Simulation summary

According to GGA-PBEsol, Ga2AlP2Sb in I-4m2, No. 119 has a hole effective mass (harmonic mean over directions) of 0.163 m₀, a modulus of rigidity (Hill average) of 41.08 GPa, an E_Hill of 103.6 GPa, a stiffness matrix element C11 of 138.5 GPa and a stiffness matrix element C12 of 28.09 GPa.